We ran DFT (r2SCAN) on CuZnIn2 [Amm2, #38] and found that its indium 5p occupation number per atom is 2.3 and its occupied In 5p band center relative to the Fermi level is -3.58 eV.
When EuPdSi [P213, #198] is calculated with DFT (r2SCAN), the europium 5d occupation number per atom is 1.5, the occupied Eu 5d band center relative to the Fermi level is -2.64 eV, the europium 4f occupation number per atom is 6.8, the occupied Eu 4f band center relative to the Fermi level is -0.28 eV, the palladium 4d occupation number per atom is 9.2 and the occupied Pd 4d band center relative to the Fermi level is -3.87 eV.